r2SCAN predicts that an In atom (neighbours O at 2.06, 2.06, 2.08 and 2.12 Å; nearest metal Zn at 3.17 Å; 3.74 Å from the defect) at an O vacancy (charge +1; the missing O was bonded to 1 In, 1 Ga and 1 Zn; nearest metals Ga at 1.5 Å, Zn at 2.0 Å, In at 2.4 Å, Zn at 3.0 Å and In at 3.6 Å) in amorphous InGaZnO4 with a low mass density of 5.24 g cm⁻³ (remark: a learned potential made the glass; this form is never the stable one in HSE06) has a net s spin on the atom (in its PAW sphere) of 0.003 electrons, a net p spin on the atom (in its PAW sphere) of 0.002 electrons and a net d spin on the atom (in its PAW sphere) of 0.001 electrons.